Simulation summary

formula; space group; functional; result
RhPt6Ge; Fmmm, orthorhombic; r²SCAN; density of states at the Fermi level with spin-orbit coupling 1.12 per eV per atom
YPt2ZnGa; I-4m2, tetragonal; r²SCAN; density of states at the Fermi level with spin-orbit coupling 0.44 per eV per atom
KTl2Pa3S8; R3m, rhombohedral; r²SCAN+rVV10; density of states at the Fermi level with spin-orbit coupling 0.35 per eV per atom
TiTaZn; Cmme, orthorhombic; r²SCAN; "density of states at the Fermi level with spin-orbit coupling 0.87 per eV per atom; E_coh with spin-orbit coupling 4.60 eV atom⁻¹"